- Bi7AlSi8O28 (space group C2, #5): r²SCANh calculated least direct gap 3.66 eV, calculated band gap with spin-orbit coupling 3.12 eV, density 6.28 g/cm³, energy above competing phases 73 meV/atom
- Zn2SiO4-II: HSE06 calculated least direct gap 4.76 eV, density 4.63 g/cm³, energy above competing phases 26 meV/atom [experiment: Zn2SiO4 (willemite, R-3): band gap 5.4 eV, density 4 g/cm³]